Calculated properties

DFT-PBEsol run on SrCaCl₂Br₂ (P1̄, no. 2) finished: total (electronic + ionic) dielectric constant = 6.7
DFT (r2SCAN) run on MgCrO₂ (P4/mmm, no. 123) (remark: not the ground state) finished: softest optical mode frequency at q = 0 (negative if unstable) = 234.0 cm-1
r2SCAN+SOC run on VTaGe₄ (C2/m, no. 12) finished: atomic volume = 15.3 Å3/atom
DFT (r2SCAN) run on half-Heusler TiPdGe, +1.5% (110) biaxial strain, out-of-plane dimension fixed (remark: without LO-TO splitting) finished: maximum zone-center phonon frequency (no LO-TO splitting) = 236 cm-1
DFT (LDA) run on MgBiSbF₈ (Cm, no. 8) finished: hole conductivity effective mass (directional harmonic mean) = 1.841 m0
evGW0@PBEsol run on Y₆TeO₁₂ (R3̄, no. 148) finished: theoretical E_g^dir = 5.485 eV
PET-OMAD-S (machine-learned potential) run on SrCaHf2N4 (P4mm) (remark: without LO-TO splitting) finished: maximum zone-center phonon frequency (no LO-TO splitting) = 733 cm-1
TM run on MgMnSn (P4/nmm) (remark: doubtful: it includes the strain energy of another functional's geometry) finished: formation energy = -0.06 eV atom⁻¹
hybrid DFT (HSE06) run on Ag3Y6Al2In (Immm), on the lattice of Mg3Y6Al2In finished: theoretical VBM–CBM gap = 0.00 eV
MVS run on SrInAs (P3m1, no. 156) finished: electron band mass = 0.39 m0
DFT (r2SCAN) run on BaCdOPo (P63mc), +2.25% biaxial strain in the (10-10) plane, other dimensions held finished: strain energy per atom = 7.423 meV/atom, average of the two in-plane principal stresses (tension taken as positive) = 1.672 GPa
DFT (r2SCAN) run on TiNiGe (Pnma, no. 62), +0.75% (001) biaxial strain finished: atomic volume = 13.8 Å3/atom
DFT (LDA) run on Ni₅BiTe₂ (I4/mmm, no. 139) finished: atomic volume = 16.5 Å3/atom
hybrid DFT (HSE06) run on TiMo₇ (Cmmm, no. 65) finished: atomic volume = 15.4 Å3/atom
DFT (r2SCAN) run on LiNbO3-type MgSiO₃, at p = 1.5 GPa finished: theoretical VBM–CBM gap = 6.54 eV; vs observed: MgSiO3 (enstatite, Pbca) at ambient pressure: band gap = 8.8 eV (300 K, normal-incidence specular reflectance)
PET-MAD-S 1.6 (machine-learned potential) run on Ga2Al2N3P (Cmm2), +1% biaxial strain in the (001) plane finished: softest optical mode frequency at q = 0 (negative if unstable) = 158.5 cm-1